First-principles data

Ta2NaRbO6 (space group Amm2, orthorhombic) | DFT-r2SCAN | decomposition energy ΔEd (compound minus competing phases): 23 meV/atom
InHf2C MAX phase | DFT-r2SCAN | formation enthalpy: -0.82 eV per atom
NbO2Br (space group Ama2, orthorhombic) | an optimally tuned hybrid (PBE-based, with a spin-orbit correction) | theoretical lowest direct band gap minus fundamental band gap from the optimally tuned hybrid: 0.03 eV
Hf4Cs8AsF21 (space group P3m1, trigonal) | DFT-r2SCAN | theoretical band gap: 2.25 eV